1. Sr2CuO3 (#71), uniaxial strain ∥ [001]: -1%: r2SCAN maximum distance from Cu to its first-shell neighbors 1.972 Å, mean transverse strain ε_trans 0.303 %
2. Li5AgCu4 (#65), uniaxial strain ∥ [100]: -0.75%: r2SCAN maximum distance from Cu to its first-shell neighbors 2.645 Å, mean transverse strain ε_trans 0.201 %
3. HfRhNiCu (#47), (001) plane strained biaxially by -0.8%: r2SCAN maximum distance from Cu to its first-shell neighbors 2.772 Å, out-of-plane strain normal to (001) 0.822 %
4. K4Cu4SeS3 (#44), (010) plane strained biaxially by -2.4%: HSE06 maximum distance from Cu to its first-shell neighbors 2.365 Å, out-of-plane strain normal to (010) 1.275 %
5. AgCu2PS4 (Pmn21), +0.8% uniaxial strain along [010]: r2SCAN maximum distance from Cu to its first-shell neighbors 2.315 Å, mean transverse strain ε_trans -0.250 %
6. CuSi (#71), at a pressure of 7.5 GPa: r2SCAN maximum distance from Cu to its first-shell neighbors 2.682 Å, volumetric change -5.269 %
7. Pt2Cu2AsPS4 (Cm), at 4 GPa: r2SCAN maximum distance from Cu to its first-shell neighbors 2.262 Å, volumetric change -2.963 %
8. CuSnF6 (#2): HSE06 maximum distance from Cu to its first-shell neighbors 1.936 Å
9. MgCuO2 (#67), uniaxial strain ∥ [010]: -3%: r2SCAN maximum distance from Cu to its first-shell neighbors 1.994 Å, mean transverse strain ε_trans 1.286 %